First-principles data

rev-vdW-DF2 gives SiBr<sub>3</sub>N(CH<sub>3</sub>)<sub>2</sub>* dissociation to SiBr<sub>2</sub>N(CH<sub>3</sub>)<sub>2</sub>* + Br* over the hexagonal MoSi<sub>2</sub>(10-11) surface with Si termination (remark: the saddle is mainly another motion than the bond's breaking) a Si–Br distance in the transition state, breaking bond of 2.25 Å, an abs(ν<sub>imag</sub>) at the TS, rigid slab of 25 cm⁻¹, a q<sub>Bader</sub>(ads) at the TS of -0.33 e and a ZPE(TS) − ZPE(reactant state) of 0.00 eV.